First-principles data

Within HSE06-D3(BJ)//r2SCAN+rVV10, the etch step (*NH)Si(CH3)3 + HF(g) → *NH2 + SiF(CH3)3(g) (HF breaking the last Si-N back bond) on α-cristobalite SiO2(101) with 4.9 single silanols per nm² (1.63 nm² cell) (remark: r2SCAN+rVV10 missed its lab check on barriers; a higher saddle may lie on the way; the saddle covers only a later part of the step) is found to have a ΔE‡ relative to the adsorbed reactants of 0.64 eV, a TS energy relative to isolated reactants of -0.14 eV and an effective activation energy Ea,eff (largest rise from any state to any subsequent state, desorption included) of 0.64 eV.

Within r2SCAN+rVV10, the etch step PF3(g) → F (on 1 Ge) + PF2 (on 1 O) (PF3 breaking its P-F bond) on clean rutile GeO2(110) surface (cell area 1.07 nm²) (remark: not checked against measurements; sensitive to the slab's thickness) is found to have a ΔE‡ relative to the adsorbed reactants of 0.77 eV, a TS energy relative to isolated reactants of -0.06 eV, an Ea,rev of 1.45 eV and an overall barrier height (largest energy of any state relative to any preceding state) of 0.77 eV.

The etch step (*Ge)3Ge(OCH3) + HF(g) → (*Ge)2GeF(OCH3) + *GeH (HF breaking the Ge-Ge back bond) on Ge(111) covered by 1 ML H (one per top Ge atom) (1.25 nm² supercell) was studied in r2SCAN+rVV10 (remark: this method missed its lab check on barriers), where its intrinsic barrier from the adsorbed state equals 2.12 eV, its transition state energy with respect to the separated reactants equals 1.55 eV and its reverse reaction barrier equals 1.28 eV.

The reaction NH* → N* + H* (decomposition of an adsorbed fragment; the group's H moves to a surface Ge atom that is bonded to its site) bridging neighbouring atoms of two dimers in one row (Si and Si) on otherwise uncovered Si0.5Ge0.5(001)-2×1, commensurate with the silicon lattice at −2.0% strain (2.36 nm² supercell) was studied in RPBE//r2SCAN+rVV10 (remark: r2SCAN+rVV10 missed its lab check on barriers; one random arrangement of the alloy; the surface rearranged as it relaxed), where its activation energy barrier (Ea) equals 2.04 eV and its Ea,rev equals 1.24 eV.

The reaction Si-N-H* + TaCl5 → Si-N-TaCl4* + HCl (next cycle's ligand exchange; following N-H* + SiCl4 → N-SiCl3* + HCl and then N-SiCl3* + NH3 → N-SiCl2(NH2)* + HCl and then N-SiCl2(NH2)* + NH3 → N-SiCl(NH2)2* + HCl and then N-SiCl(NH2)2* + NH3 → N-Si(NH2)3* + HCl; the grafted Si is bonded to one NH of the surface) on β-phase Si3N4(0001) at coverages of 6.0 NH2 nm⁻² and 6.0 NH nm⁻² (cell area 1.50 nm²) was studied in HSE06-D3(BJ)//r2SCAN+rVV10 with a ωB97M-V cluster correction (remark: r2SCAN+rVV10 missed its lab check on barriers; a higher saddle may lie on the way), where its barrier height ΔE‡ referenced to the adsorbed reactant state equals 1.08 eV, its TS energy relative to isolated reactants equals -0.88 eV, its Ea,rev from an intermediate equals 0.36 eV and its overall ΔE‡ including the desorption step (greatest rise from any state to any that follows it) equals 1.08 eV.

The etch step *ZnCl + HCl(g) → *ZnCl-Cl + H (on 1 S) (HCl splitting its H-Cl bond; once the site has reacted with 1 HCl) on clean zincblende ZnS(110) (1.22 nm² supercell) was studied in ωB97M-V//r2SCAN+rVV10 (remark: not checked against measurements; a barrierless path may exist; a higher saddle may lie on the way; the saddle covers only a later part of the step), where its intrinsic barrier from the adsorbed state equals 0.42 eV and its transition state energy with respect to the separated reactants equals -0.13 eV.

The reaction O-H* + TiI4 → O-TiI3* + HI (first ligand exchange) on hydroxylated m-HfO2(-111) with 2.3 terminal and 2.3 bridging OH per nm² (cell area 1.31 nm²) was studied in r2SCAN+rVV10 (remark: this method missed its lab check on barriers; a lower path may exist), where its activation energy from an intermediate equals 1.02 eV, its TS energy relative to isolated reactants equals -1.36 eV, its Ea,rev from an intermediate equals 1.34 eV and its overall ΔE‡ including the desorption step (greatest rise from any state to any that follows it) equals 1.17 eV.

Within rev-vdW-DF2//r2SCAN+rVV10, the ligand transfer F* + SiHCl(CH3)2 → H* + SiFCl(CH3)2, which hands H to a top Li atom (originally bonded to 5 F) on LiF(100) facet (1.18 nm² supercell) (remark: r2SCAN+rVV10 missed its lab check on barriers; a lower path may exist; a surface atom is also pulled from its site; the saddle may be that of another motion) is found to have an intrinsic barrier from the adsorbed state of 2.69 eV, a transition state energy with respect to the separated reactants of 2.43 eV and a reverse barrier height referenced to the adsorbed products of 0.14 eV.

The etch step (*NH)2(*O)SiF + HF(g) + HF(g) → (*NH)(*O)SiF2 + *NH2 + HF(g) (HF breaking the Si-N back bond, with a second HF as the proton's relay) on amorphous Si2N2O with 1.7 NH2, 3.4 OH and 3.4 NH per nm² (at the Si that starts bonded to F at 1.59, O at 1.64, N at 1.69 and N at 1.71 Å, whose 1.71 Å bond breaks, 1.18 nm² cell) was studied in r2SCAN+rVV10 (remark: this method missed its lab check on barriers; a higher saddle may lie on the way; a proton is already shared or passed in the adsorbed state; its edge-sharing tetrahedra may be unusually reactive; one patch of a glass that a learned potential made; one site of one small amorphous model; the saddle covers only a later part of the step; the saddle covers only part of the step; the surface is metastable, as it has a lower form), where its ΔE‡ relative to the adsorbed reactants equals 0.81 eV.

Within ωB97M-V//r2SCAN+rVV10, the reaction Te(C2H5)2(g) → TeC2H5* + C2H5* (dissociative adsorption; TeC2H5 goes to the Ga atom and C2H5 to the As atom) at two bonded surface atoms (bare Ga and bare As) on clean GaAs (110) facet (1.35 nm² supercell) (remark: r2SCAN+rVV10 missed its lab check on barriers) is found to have a forward reaction barrier from the adsorbed state of 2.30 eV, an ETS relative to separated reactants of 0.89 eV and an Ea,rev of 2.54 eV.

The reaction SnCl4(g) → SnCl3* + Cl* (dissociative adsorption) at two top atoms that face each other across a trough (bare Si and bare Si) on otherwise H-terminated Si(110) (1.25 nm² supercell) was studied in r2SCAN+rVV10 (remark: this method missed its lab check on barriers; no saddle was found), where its ΔE‡ (from the start of the path) equals 0.00 eV.

The reaction O-H* + B(OEt)3 → O-B(OEt)2* + EtOH (first ligand exchange) on hydroxylated α-Al2O3(0001), with 15.3 bridging OH per nm² (1.37 nm² cell) was studied in HSE06-D3(BJ)//r2SCAN+rVV10 (remark: r2SCAN+rVV10 missed its lab check on barriers), where its barrier height ΔE‡ referenced to the adsorbed reactant state equals 0.59 eV, its TS energy relative to isolated reactants equals -0.46 eV, its reverse activation barrier Ea,r with respect to the adsorbed products equals 0.64 eV and its overall ΔE‡ including the desorption step (greatest rise from any state to any that follows it) equals 0.81 eV.

The reaction AlMe3 → AlMe2* + Me* (dissociative adsorption) on bare InP film surface, (110) orientation (1.47 nm² supercell) was studied in HSE06-D3(BJ)//r2SCAN+rVV10 (remark: r2SCAN+rVV10 missed its lab check on barriers), where its forward reaction barrier from the adsorbed state equals 0.42 eV, its ETS relative to separated reactants equals -1.16 eV and its Ea,rev equals 0.36 eV.

Within HSE06-D3(BJ)//r2SCAN+rVV10, the etch step *GaCl + *N + HF(g) + H2O(g) → *GaCl-F + *N-H + H2O(g), where F is shared with Ga and Ga (HF splitting its H-F bond over GaCl and N, with H2O as the proton's relay) on GaN(0001) at θ(Cl) = 0.75 ML with respect to top-layer Ga (starting geometry around one N atom: N-Ga bonds of 1.93, 1.94, 1.95 and 1.98 Å, in a cell of 1.05 nm²) (remark: not checked against measurements; a higher saddle may lie on the way; other bonds change too; the polar slab has an unscreened field; the saddle covers only a later part of the step) is found to have an intrinsic barrier from the adsorbed state of 1.90 eV, a transition state energy with respect to the separated reactants of 0.67 eV and an Ea,overall (largest rise from any state to a later one, incl. desorption) of 1.95 eV.

Within r2SCAN+rVV10, the reaction AlMe2(OiPr) → AlMe(OiPr)* + Me* (dissociative adsorption) on uncovered Co(0001) surface (0.84 nm² supercell) (remark: this method missed its lab check on barriers; a higher saddle may lie on the way; the saddle covers only a later part of the step) is found to have a ΔE‡ (from the start of the path) of 0.00 eV and an ETS relative to separated reactants of -2.01 eV.

Within rev-vdW-DF2//r2SCAN+rVV10, the ligand transfer F* + B(CH3)3 → CH3* + BF(CH3)2, which hands CH3 to the added Zr atom (originally bonded to 6 F) on β-ZrF4(100) with one added ZrF4 unit (1.54 nm² cell) (remark: r2SCAN+rVV10 missed its lab check on barriers; a lower path may exist) is found to have an intrinsic barrier from the adsorbed state of 0.59 eV, a transition state energy with respect to the separated reactants of 0.38 eV, a reverse barrier height referenced to the adsorbed products of 0.04 eV and an Ea,overall (largest rise from any state to a later one, incl. desorption) of 1.08 eV.

Within PBE0-D3(BJ) on r2SCAN+rVV10 geometries, the reaction Ta-O + HCl → Ta-Cl + H-O of one molecule with one Ta-O bond in Ta2O5 in the amorphous state (at the bond with the lowest TS energy found) (remark: barely checked against measurements; a learned potential made the glass; probably about 0.2 eV too low, to judge by coupled cluster on molecules; the search is unsure in glasses with a metal; the molecule may have easier ways to react; the attacked bond doesn't fully break; a higher saddle may lie on the way) is found to have an E_act with respect to the molecule's most favorable state next to the bond of 0.26 eV.

The reaction O-H* + In(acac)3 → O-In(acac)2* + Hacac (first ligand exchange) on β-Ga2O3(010), hydroxylated, terminal OH 5.8 nm⁻², bridging OH 5.8 nm⁻² (1.37 nm² supercell) was studied in RPBE//r2SCAN+rVV10 (remark: r2SCAN+rVV10 missed its lab check on barriers; crowded by its periodic images; the saddle may be that of another motion), where its forward reaction barrier from the adsorbed state equals 0.67 eV, its ETS relative to separated reactants equals 2.09 eV and its reverse barrier (from the adsorbed state) equals 0.38 eV.

Within RPBE//r2SCAN+rVV10, the reaction H(g) + NH2* → NH* + H2(g) (abstraction by a radical) at a surface C atom on diamond(001) (2×1), H-covered apart from the site (adjacent C-H group, surface supercell of 1.01 nm²) (remark: r2SCAN+rVV10 missed its lab check on barriers) is found to have a forward reaction barrier from the adsorbed state of 0.10 eV, an ETS relative to separated reactants of 0.17 eV, an Eb,rev referenced to the adsorbed products of 0.62 eV and an Ea,overall incl. desorption (largest energy increase from any state to a later one) of 0.17 eV.

The reaction Si-O + H2S → Si-SH + H-O of one molecule with one Si-O bond in Si30C10O55H30 supercell representing OSG (SiCOH) with 1 terminal methyl per 3 Si (at the bond with the lowest TS energy found) was studied in r2SCAN+rVV10 (remark: barely checked against measurements; the glass is a bond-switching model; probably about 0.2 eV too low, to judge by coupled cluster on molecules), where its E_act with respect to the molecule's most favorable state next to the bond equals 1.58 eV.

The reaction Ga-O + CH3OH → Ga-OCH3 + H-O of one molecule with one Ga-O bond in amorphous InGaZnO4 (at one 1.84 Å bond picked for a low transition state, with the attacked Ga bonded to 4 O, and the leaving O to 3 Ga at angles of 114° and 152° to the bond) was studied in r2SCAN on r2SCAN+rVV10 geometries (remark: barely checked against measurements; a learned potential made the glass; other bonds change too; probably about 0.2 eV too low, to judge by coupled cluster on molecules; the search is unsure in glasses with a metal; includes the molecule's move from another atom, where it may react more easily; the attacked bond doesn't fully break; a higher saddle may lie on the way), where its E_act with respect to the molecule's most favorable state next to the bond equals 0.46 eV.

Within HSE06-D3(BJ)//r2SCAN+rVV10, the reaction AlCl3(g) → AlCl2* + Cl* (dissociative adsorption; AlCl2 goes to the C atom and Cl to the Si atom) at two bonded surface atoms (bare Si and bare C) on otherwise H-terminated 4H-SiC(11-20) (cell area 1.07 nm²) (remark: r2SCAN+rVV10 missed its lab check on barriers; a higher saddle may lie on the way; the saddle covers only a later part of the step) is found to have an E_act, referenced to the start of the path of 0.00 eV and a TS energy relative to isolated reactants of -3.25 eV.